* amorphous SiO<sub>2</sub> surface with an OH density of 4.1 nm⁻², reaction O-H* + MoCl5 → O-MoCl4* + HCl at a full inhibitor layer of CF3COOH (bound by CF3COOH + OH* → C2O2F3* + H2O; 3.4 per nm²), less one molecule per cell,, supercell area of 1.45 nm²: r2SCAN+rVV10 (remark: one patch of a glass that a learned potential made; the slab has a lower form) TS bond length of the reacting H–Cl pair 1.43 Å, TS bond length of the reacting Mo–O pair 2.02 Å, TS bond length of the reacting O–H pair 1.35 Å, TS bond length of the reacting Mo–Cl pair 2.63 Å
* amorphous HfO<sub>2</sub> surface with an OH density of 6.7 nm⁻², reaction O-H* + MoO2Cl2 → O-MoO2Cl* + HCl at a full inhibitor layer of butanethiol (bound by BuSH + OH* → C4H9S* + H2O; 3.3 per nm²), less one molecule per cell,, supercell area of 1.19 nm²: r2SCAN+rVV10 (remark: one patch of a glass that a learned potential made) TS bond length of the reacting H–Cl pair 1.74 Å, TS bond length of the reacting Mo–O pair 1.93 Å, TS bond length of the reacting O–H pair 1.06 Å, TS bond length of the reacting Mo–Cl pair 3.19 Å
* NH<sub>2</sub>/NH-terminated amorphous Si<sub>3</sub>N<sub>4</sub> (4.3 NH<sub>2</sub>/nm², 4.3 NH/nm²), reaction N-H* + MoO2Cl2 → N-MoO2Cl* + HCl at a full inhibitor layer of HCOOH (bound by HCOOH + NH2* → CHO2* + NH3; 4.3 per nm²), supercell area of 1.16 nm²: r2SCAN+rVV10 (remark: an unconfirmed saddle; one patch of a glass that a learned potential made; the slab has a lower form) TS bond length of the reacting H–Cl pair 1.46 Å, TS bond length of the reacting Mo–N pair 2.03 Å, TS bond length of the reacting N–H pair 1.43 Å, TS bond length of the reacting Mo–Cl pair 3.07 Å
* Cu<sub>2</sub>O(100) with bridging OH at an areal density of 5.6/nm², standing in for copper's native oxide, reaction O-H* + MoCl5 → O-MoCl4* + HCl at a full inhibitor layer of butylphosphonic acid (bound by BuPO3H2 + OH* → PC4H10O3* + H2O; 5.6 per nm²), less one molecule per cell,, supercell area of 1.43 nm²: r2SCAN+rVV10 (remark: a surface atom is drawn up, over an unknown barrier; an unconfirmed saddle; the reference layer relaxed to a lower form) TS bond length of the reacting H–Cl pair 1.39 Å, TS bond length of the reacting Mo–O pair 1.73 Å, TS bond length of the reacting O–H pair 1.50 Å, TS bond length of the reacting Mo–Cl pair 4.20 Å
* amorphous Al<sub>2</sub>O<sub>3</sub> surface with an OH density of 7.2 nm⁻², reaction O-H* + MoO2Cl2 → O-MoO2Cl* + HCl at a full inhibitor layer of 1,2,4-triazole (bound by triazole + OH* → C2H2N3* + H2O; 2.7 per nm²), less one molecule per cell,, supercell area of 1.11 nm²: r2SCAN+rVV10 (remark: one patch of a glass that a learned potential made; the slab has a lower form) TS bond length of the reacting H–Cl pair 1.55 Å, TS bond length of the reacting Mo–O pair 1.90 Å, TS bond length of the reacting O–H pair 1.22 Å, TS bond length of the reacting Mo–Cl pair 3.23 Å
* hydroxylated m-ZrO<sub>2</sub>(-111), bridging OH coverage 4.5 nm⁻², reaction O-H* + HfCl4 → O-HfCl3* + HCl at a full inhibitor layer of bis(dimethylamino)dimethylsilane (bound by SiMe2(NMe2)2 + H* → SiC4H12N* + C2H7N; 2.3 per nm²), less one molecule per cell,, supercell area of 1.33 nm²: r2SCAN+rVV10 TS bond length of the reacting H–Cl pair 1.41 Å, TS bond length of the reacting Hf–O pair 1.94 Å, TS bond length of the reacting O–H pair 1.44 Å, TS bond length of the reacting Hf–Cl pair 3.17 Å
* amorphous TiO<sub>2</sub> surface with an OH density of 4.1 nm⁻², reaction [C5H5N]H* + HfCl4 → [C5H5N]HfCl3* + HCl at a full inhibitor layer of pyridine (bound by pyridine + H* → C5H6N*; 1.4 per nm²), less one molecule per cell,, supercell area of 1.46 nm²: r2SCAN+rVV10 (remark: one patch of a glass that a learned potential made) TS bond length of the reacting H–Cl pair 1.36 Å, TS bond length of the reacting Hf–N pair 2.56 Å, TS bond length of the reacting N–H pair 1.65 Å, TS bond length of the reacting Hf–Cl pair 2.80 Å
* amorphous WO3 with 4.1 OH per nm² (a model of tungsten's native oxide), reaction O-H* + MoO2Cl2 → O-MoO2Cl* + HCl at a full inhibitor layer of butanethiol (bound by BuSH + OH* → C4H9S* + H2O; 4.1 per nm²), less one molecule per cell,, 1.46 nm² cell: r2SCAN+rVV10 (remark: one patch of a glass that a learned potential made) TS bond length of the reacting H–Cl pair 1.45 Å, TS bond length of the reacting Mo–O pair 1.96 Å, TS bond length of the reacting O–H pair 1.30 Å, TS bond length of the reacting Mo–Cl pair 3.14 Å